Calculated properties

## H4 Pt1 Sr1 (P4/mmm)
r2SCAN meta-GGA results
magnetic moment: 0.00 μB/atom

## Cs2 Li1 S4 Sb1 (I$\bar{4}$2m)
r2SCAN+rVV10 results
magnetic moment: 0.00 μB/atom